First-principles data

Within rev-vdW-DF2 on r²SCAN+rVV10 geometries, one H2O molecule in non-crystalline Hf₂Si₂O₅N₂ (at one supercell's bottleneck, with a closest H–O contact of 1.79 Å and its centre 1.18 Å from the nearest atom of the empty host) (remark: not checked against measurements; a learned potential made the glass; bonds of the glass change; for the intact gas, which may also react with the glass; the gas reacts beyond the saddle) is found to have a barrier to permeation (highest point of the easiest path through the glass, relative to the free gas) of 2.19 eV and a barrier to diffusion (highest point of the easiest path through the glass, relative to the lowest site) of 2.87 eV.
One Ne atom in non-crystalline Y₂Si₂O₇ (at one cell's bottleneck, in a ring of 3 Y, 1 Si and 4 O atoms, centred 1.74 Å from the nearest atom of the undisturbed glass, closest contact Ne to O 2.27 Å) was studied in r²SCAN on r²SCAN+rVV10 geometries (remark: not checked against measurements; a learned potential made the glass; bonds of the glass change), where its barrier to permeation (highest point of the easiest path through the glass, relative to the free gas) equals 1.67 eV and its barrier to diffusion (highest point of the easiest path through the glass, relative to the lowest site) equals 1.54 eV.
One triplet O2 molecule in non-crystalline GeS₂ was studied in r²SCAN on r²SCAN+rVV10 geometries (remark: not checked against measurements; a learned potential made the glass; the search can miss sites where the gas takes an electron or reacts; in some cells one of the path's saddles is unconfirmed, so the barrier may be too low, or the top is approximate, as no saddle converged), where its barrier to permeation (highest point of the easiest path through the glass, relative to the free gas, median over 5 cells) equals 0.51 eV and its barrier to diffusion (highest point of the easiest path through the glass, relative to the lowest site, median over 5 cells) equals 0.51 eV.
One Kr atom in non-crystalline MgAl₂O₄ (at one cell's bottleneck, in a ring of 4 Al, 2 Mg and 6 O atoms, centred 1.55 Å from the nearest atom of the undisturbed glass, closest contact Kr to Al 2.59 Å) was studied in r²SCAN+rVV10 (remark: not checked against measurements; a learned potential made the glass; bonds of the glass change; a lower path may be missing), where its barrier to permeation (highest point of the easiest path through the glass, relative to the free gas) equals 5.22 eV, its barrier to diffusion (highest point of the easiest path through the glass, relative to the lowest site) equals 4.24 eV and its zero-point correction to the barrier to permeation equals 0.02 eV.
Within r²SCAN+rVV10, one triplet O2 molecule in non-crystalline TiSi₂O₆ (at one cell's bottleneck, in a ring of 3 Ti, 4 Si and 7 O atoms, centred 2.33 Å from the nearest atom of the undisturbed glass, closest contact O to O 2.46 Å) (remark: not checked against measurements; a learned potential made the glass; the search can miss sites where the gas takes an electron or reacts) is found to have a barrier to permeation (highest point of the easiest path through the glass, relative to the free gas) of 0.74 eV, a barrier to diffusion (highest point of the easiest path through the glass, relative to the lowest site) of 1.00 eV and a zero-point correction to the barrier to permeation of 0.05 eV.